We ran PBEsol+D3(BJ) on a substitutional copper impurity at the gallium site (Cu_{Ga}) in chalcopyrite silver selenogallate (space group I-42d, No. 122) (1 of 8 replaced) (remark: doubtful) and found that its calculated widest gap near the Fermi level is 0.414 eV. Experimentally, undoped AgGaSe2 (chalcopyrite, I-42d) has a band gap of 1.8 eV (298 K, direct).

We ran DFT-r2SCAN on a neutral manganese monovacancy (V_{Mn}) in CsMnF4 (space group P4/n, No. 85) (24-atom host supercell) (remark: doubtful: the cell, or its vacuum, may be too small for this result) and found that its calculated widest gap near the Fermi level is 1.023 eV and its calculated gap between filled and empty levels is 1.023 eV.

When Cd3STe2 (space group P3m1, No. 156) is calculated with DFT-HSE06, the calculated widest gap near the Fermi level is 0.990 eV and the calculated gap between filled and empty levels is 0.990 eV.

We ran BLYP on a substitutional lead impurity at the germanium site (Pb_{Ge}) in chalcopyrite zinc germanium diphosphide (dopant: Pb, 10%) and found that its calculated widest gap near the Fermi level is 1.075 eV and its calculated gap between filled and empty levels is 1.075 eV. Experiment gives undoped ZnGeP2 (chalcopyrite, I-42d) a band gap of 2.2 eV (298 K).

We ran DFT-HSE06 on a substitutional germanium impurity at the indium site (Ge_{In}) (next to 3 As and 1 P) in In2Ga3P2As3 (space group Cm, No. 8) (1 of 6 replaced) and found that its calculated widest gap near the Fermi level is 0.963 eV and its calculated gap between filled and empty levels is 0.000 eV.

We ran DFT-PBEsol on neutral antisite thallium on the sodium sublattice (Tl_{Na}) (site 2 of 2) in Na2AgTlF6 (space group R3, No. 146) (30-atom host supercell) and found that its calculated widest gap near the Fermi level is 1.646 eV and its calculated gap between filled and empty levels is 0.942 eV.

We ran DFT-r2SCAN on a substitutional bismuth impurity at the germanium site (Bi_{Ge}) (site 1 of 2) in YGe2NbO8 (space group I-4m2, No. 119) (1 of 6 replaced) (remark: doubtful: the moment doesn't fit the electron count, so bands are partly filled on this k-mesh) and found that its calculated widest gap near the Fermi level is 0.850 eV and its calculated gap between filled and empty levels is 0.000 eV.

We ran DD-RSH-CAM+SOC on K2P2O5F2 (space group C2/c, No. 15) and found that its calculated widest gap near the Fermi level is 10.76 eV and its calculated gap between filled and empty levels is 10.76 eV.